pair of neutral Al and Ba atoms in vacuum, ΔE = E_pair − ΣE_atom, lowest electronic state identified; scalar-relativistic Hartree-Fock (remark: not checked against measurements); pair potential V(r) at r = 1.2 Å: 75.01 eV; pair potential V(r) at r = 1.3 Å: 54.36 eV; pair potential V(r) at r = 1.4 Å: 38.91 eV; pair potential V(r) at r = 1.5 Å: 27.79 eV; pair potential V(r) at r = 1.6 Å: 19.93 eV; pair potential V(r) at r = 1.8 Å: 10.54 eV